r2SCAN meta-GGA gives the recoil ejection of SiCl from the surface of Si0.5Ge0.5(100) (2×1), H-capped on every dimer atom, with 6.5 nm⁻² of the H exchanged for Cl (SiCl launched as a whole along the outward normal, its Si having 3 bonds to surface Ge and lying 2.03 Å below the outermost atom, 1.22 nm² surface cell, T = 0 K) (remark: not checked against measurements) a frozen-atom removal energy (to take neutral SiCl far away with every atom frozen) of 5.61 eV.
optB88-vdW//rev-vdW-DF2 gives SiF3N(CH3)2* → N(CH3)2* + SiF3* on Si-terminated Mo5Si3(110) (remark: the same calculation in rev-vdW-DF2 missed its lab check; DFT didn't follow the whole path) an activation barrier from the adsorbed reactant of 0.41 eV and an energy of the transition state relative to the gas-phase reactant of -0.18 eV.
HISS gives a N interstitial in monoclinic zirconium dioxide (net spin moment: 1 μB for charge +4, 0 μB for charge +3, metastable defect configuration for charge +4) (remark: one charge is never the lowest (negative U); the host also self-traps holes; from an extrapolated curve; such barriers missed their lab check, and real ones can be far lower) a Marcus capture barrier (hole capture at charge +3) of 0.15 eV.
LAK on r2SCAN geometries gives an In atom (bonded to 7 O; 2.95 Å from the defect) at interstitial H (charge -1; as H on metal; nearest metals Ga at 1.5 Å, Ga at 1.9 Å, Ga at 2.8 Å, In at 3.0 Å and Ga at 3.1 Å) in amorphous indium gallium oxide with an atomic In:Ga ratio of 1:2 (remark: such values missed their lab check, which had only other elements; a learned potential made the glass; usually not the lowest form at this charge) a quadrupole coupling C_Q of ¹¹⁵In of -88 MHz.
ωB97M-V//ωB97X-D3(BJ) gives the gas-phase dissociation Ti(CH2tBu)Cl3⁻ → Ti(CH2tBu)Cl2⁻ (rearranged) + Cl (remark: not checked against measurements) a dissociation energy at 0 K of 4.87 eV.
r2SCAN meta-GGA predicts that aluminum nitride (AlN) in No. 186 (WZ, [2-1-10] compression, other σij = 0) (remark: past the first instability in r2SCAN) has a transverse strain (along [0001], at 14% compressive strain) of 2.1 %.
r2SCAN+rVV10 predicts that the band of the wag of NH2 bonded to Hf and Si (one mode per cell) at the reacting site after the step N-Hf(NH2)(NEtMe)2* + NH3 → N-Hf(NH2)2(NEtMe)* + HNEtMe (earlier: Hf(NEtMe)4 binds at N-H and loses NEtMe as HNEtMe, then NH3 replaces the grafted group's NEtMe with NH2, releasing HNEtMe) on NH2/NH-terminated β-Si3N4(0001) (6.0 NH2 nm⁻², 6.0 NH nm⁻²) (cell covering 1.5 square nanometres) (remark: not checked against measurements; the product may have lower forms) has an infrared intensity (per cell, field normal to the surface) of 46 km/mol.
r2SCAN meta-GGA gives a Zn atom (bonded to 4 O; 3.97 Å from the defect) at an O vacancy holding one H (charge +1; as H on metal; the missing O was bonded to 4 In; nearest metals In at 1.9 Å, In at 2.4 Å, In at 2.4 Å, In at 2.8 Å and Zn at 3.5 Å) in amorphous In-Zn oxide (In:Zn = 2:1) (remark: such values missed their lab check; a learned potential made the glass) a quadrupole coupling C_Q of ⁶⁷Zn of -13.6 MHz and a field-gradient asymmetry η of 0.58.
rev-vdW-DF2//r2SCAN+rVV10 predicts that the etch step (*Si)2(*SiCl)SiCl + HCl(g) → (*Si)(*SiCl)SiCl2 + *SiH (HCl breaking the Si-Si back bond; doped with As; As in place of a subsurface Si, two bonds from the site) on Cl-Si(100) surface (2×1, 1 Cl on each dimer atom) (computational cell spanning 1.18 nm² in the surface plane) (remark: not checked against measurements; a state is metallic, and so sensitive to the k-mesh; for very heavy doping, and the dopant's effect is uncertain by about 0.1 eV; other bonds change too; the product probably lies well above its usual form) has a reaction energy (from the separated reactants to the product) of 0.76 eV.
optB88-vdW on rev-vdW-DF2 geometries predicts that an ordered monolayer of the thiol C10H5F17S (R-SH → RS* + ½ H2, R = 1H,1H,2H,2H-perfluorodecyl) on bare Ti(0001) surface (coverage 3.37 molecules nm⁻², 1 per surface cell) (remark: not checked against measurements; r2SCAN+rVV10's magnetism here may be an artefact; without spin, though the layer may be magnetic) has a reaction energy per molecule (from the uncoated surface and the gas, negative if favourable) of -3.83 eV.
r2SCAN+rVV10 gives the reaction Si-O + H2O → Si-OH + H-O of one molecule with one Si-O bond in amorphous TiSi2O6 (at one 1.61 Å bond picked for a low transition state, with the attacked Si bonded to 4 O, and the leaving O to 1 Si and 2 Ti at angles of 111° and 138° to the bond) (remark: barely checked against measurements; a learned potential made the glass; other bonds change too; probably about 0.2 eV too low, to judge by coupled cluster on molecules; the search is unsure in glasses with a metal; includes the molecule's move from another atom, where it may react more easily; the attacked bond doesn't fully break) an activation barrier (from the molecule's lowest state beside the bond) of 0.96 eV.
G0W0@ωB97X-D3(BJ)//ωB97X-D3(BJ) predicts that gaseous Zn(OSiMe3)2 (name: bis(trimethylsiloxo)zinc) (remark: not checked against measurements) has a binding energy of occupied level 2 (counted from the highest, with levels of like energy grouped) of 10.3 eV, a binding energy of occupied level 3 (counted from the highest, with levels of like energy grouped) of 10.5 eV, a binding energy of occupied level 4 (counted from the highest, with levels of like energy grouped) of 11.8 eV, a binding energy of occupied level 5 (counted from the highest, with levels of like energy grouped) of 12.2 eV, a binding energy of occupied level 6 (counted from the highest, with levels of like energy grouped) of 12.8 eV and a binding energy of occupied level 7 (counted from the highest, with levels of like energy grouped) of 13.1 eV.